Computed values

Formula	Space group	Case	Method	Remark	Result
HfZrO4	Pc	interstitial O, net spin 1 μB at charge -1 and 0 μB at charge -2	HISS	one charge is never the lowest (negative U); the host also self-traps holes; from an extrapolated curve; such barriers missed their lab check, and real ones can be far lower	classical barrier to hole trapping by the defect in charge state -2, from configuration-coordinate curves 0.06 eV
rutile TiO2	P42/mnm	W on Ti's site, net spin 1 μB at charge +1 and 2 μB at charge 0	DD-r2SCAN	depends on the cell's size; the host also self-traps holes; from an extrapolated curve; such barriers missed their lab check, and real ones can be far lower	classical barrier to hole trapping by the defect in charge state 0, from configuration-coordinate curves 1.51 eV; nonradiative hole capture barrier in the Marcus approximation, charge state 0 before capture 1.70 eV
diamond cubic Si	No. 227	pair made of a substitutional Al dopant and interstitial Ni, net spin 1 μB at charge 0 and 0 μB at charge -1	HSE06	such barriers missed their lab check, and real ones can be far lower	classical barrier for electron capture at charge state 0 (configuration-coordinate diagram) 0.46 eV; Marcus barrier height for electron trapping at the defect with charge 0 0.20 eV; nonradiative hole capture barrier in the Marcus approximation, charge state -1 before capture 0.77 eV
InGaZnO4	No. 10	pair made of Mg replacing Zn and interstitial F, with its cations ordered, net spin 2 μB at charge +1 and 1 μB at charge 0, in a metastable form at charge 0	HSE06	the same atoms are lower as another defect; the spin is unsure; the carrier changes its orbital on the way; from an extrapolated curve; such barriers missed their lab check, and real ones can be far lower	classical barrier for electron capture at charge state +1 (configuration-coordinate diagram) 0.19 eV; Marcus barrier height for electron trapping at the defect with charge +1 0.29 eV; classical barrier to hole trapping by the defect in charge state 0, from configuration-coordinate curves 0.13 eV; nonradiative hole capture barrier in the Marcus approximation, charge state 0 before capture 0.14 eV
alpha-Al2O3	No. 167	interstitial Fe, net spin 0 μB at charge +2 and 1 μB at charge +1, in a metastable form at charge +1	DD-r2SCAN	the spin is unsure; a lower electronic state was found; a real capture probably passes through an excited state; from an extrapolated curve; such barriers missed their lab check, and real ones can be far lower	classical barrier for electron capture at charge state +2 (configuration-coordinate diagram) 0.84 eV
zinc-blende GaP	No. 216	Ir replacing Ga, net spin 0 μB at charge +2 and 1 μB at charge +1	DD-r2SCAN	such barriers missed their lab check, and real ones can be far lower	classical barrier to hole trapping by the defect in charge state +1, from configuration-coordinate curves 0.01 eV; nonradiative hole capture barrier in the Marcus approximation, charge state +1 before capture 0.01 eV
monoclinic HfO2	-	pair made of a Hf vacancy and interstitial H, net spin 1 μB at charge 0 and 0 μB at charge -1	DD-r2SCAN	the host also self-traps holes; from an extrapolated curve; such barriers missed their lab check, and real ones can be far lower	classical barrier to hole trapping by the defect in charge state -1, from configuration-coordinate curves 0.10 eV
cassiterite (SnO2)	-	Re replacing Sn, net spin 2 μB at charge +1 and 3 μB at charge 0	HSE06	such barriers missed their lab check, and real ones can be far lower	classical barrier for electron capture at charge state +1 (configuration-coordinate diagram) 0.08 eV; Marcus barrier height for electron trapping at the defect with charge +1 0.08 eV; nonradiative hole capture barrier in the Marcus approximation, charge state 0 before capture 0.70 eV
beta-Ga2O3	-	pair made of Ca replacing Ga and a Ga vacancy, on the Ga site with 4 O neighbours at a mean 1.84 Å and the Ga site with 6 O neighbours at a mean 2.00 Å, net spin 1 μB at charge -1 and 0 μB at charge -2	HISS	one charge is never the lowest (negative U); the host also self-traps holes; from an extrapolated curve; such barriers missed their lab check, and real ones can be far lower	classical barrier to hole trapping by the defect in charge state -2, from configuration-coordinate curves 0.23 eV
4H-SiC	P63mc	vanadium (V, which isn't a vacancy) on Si's site next to a vacancy of Si, on the hexagonal site of Si and the quasi-cubic site of Si, net spin 1 μB at charge 0 and 2 μB at charge -1	HSE06	the same atoms are lower as another defect; the spin is unsure; may be a broken-symmetry spin state; from an extrapolated curve; such barriers missed their lab check, and real ones can be far lower	classical barrier for electron capture at charge state 0 (configuration-coordinate diagram) 1.96 eV
monoclinic ZrO2	No. 14	Y replacing Zr, net spin 2 μB at charge +1 and 1 μB at charge 0, in a metastable form at charge +1	DD-r2SCAN	the same atoms are lower as another defect; the host also self-traps holes; from an extrapolated curve; such barriers missed their lab check, and real ones can be far lower	classical barrier to hole trapping by the defect in charge state 0, from configuration-coordinate curves 0.05 eV; nonradiative hole capture barrier in the Marcus approximation, charge state 0 before capture 0.06 eV
w-AlN	-	Co replacing Al, net spin 5 μB at charge +1 and 4 μB at charge 0	HSE06	such barriers missed their lab check, and real ones can be far lower	classical barrier to hole trapping by the defect in charge state 0, from configuration-coordinate curves 0.00 eV; nonradiative hole capture barrier in the Marcus approximation, charge state 0 before capture 0.00 eV
wurtzite GaN	No. 186	pair made of Fe replacing Ga and Zn replacing Ga, net spin 4 μB at charge 0 and 5 μB at charge -1, in a metastable form at charge 0	DD-r2SCAN	from an extrapolated curve; such barriers missed their lab check, and real ones can be far lower	classical barrier to hole trapping by the defect in charge state -1, from configuration-coordinate curves 0.22 eV
alpha-quartz SiO2	No. 154	pair made of Ge replacing Si and interstitial Na, net spin 0 μB at charge +1 and 1 μB at charge 0, in a metastable form at charge +1	HSE06	one charge is never the lowest (negative U); one vibration describes it poorly; such barriers missed their lab check, and real ones can be far lower	classical barrier to hole trapping by the defect in charge state 0, from configuration-coordinate curves 1.93 eV
cubic Y2O3	Ia-3	Fe on Y's site, on the Y site with 6 O neighbours at a mean 2.28 Å, net spin 3 μB at charge +2 and 4 μB at charge +1	HSE06	the host also self-traps holes; such barriers missed their lab check, and real ones can be far lower	classical barrier to hole trapping by the defect in charge state +1, from configuration-coordinate curves 0.06 eV; nonradiative hole capture barrier in the Marcus approximation, charge state +1 before capture 0.07 eV
tetragonal SrTiO3	I4/mcm	Co on Ti's site, net spin 1 μB at charge 0 and 2 μB at charge -1, in a metastable form at charge -1	HISS	the spin is unsure; a lower electronic state was found; depends on the cell's size; may include a distortion of the host itself; from an extrapolated curve; such barriers missed their lab check, and real ones can be far lower	classical barrier for electron capture at charge state 0 (configuration-coordinate diagram) 0.33 eV